In2NAs(11-20) surface [P3m1, #156], 5.8 Å film
functional: PBEsol
surface formation energy: 0.48 J/m^2

PtHg2GaPb2 [R-3m, #166]
functional: SevenNet-0 (machine-learned potential)
remark: doubtful: it relaxed to a cell whose proportions differ from the given one's by over 8%
heat of formation: -0.08 eV per atom